First-principles data

According to ωB97M-V/SMD//B3LYP-D4 with no outer waters and a literature proton hydration energy, [Cd(C2H7NO)(H2O)4]²⁺ + H2O ⇌ [Cd(C2H7NO)(OH)(H2O)4]⁺ + H⁺ (aq) (ligand, in any protonation state: ethanolamine) (remark: this method missed its lab check; the method's mean absolute error on like measurements is 4.1 log units) has a pKa (25 °C) of 10.8 and a standard-state reaction Gibbs free energy (25 °C) of 61.8 kJ mol⁻¹.